Simulation summary

formula  case  functional  frequency of the lowest Γ-point optical mode (negative values denote imaginary frequencies) [cm-1]
rhombohedral nickel subselenide  (0001) biaxial strain, ε = -1%  CHGNet 0.3.0 (machine-learned potential)  98.57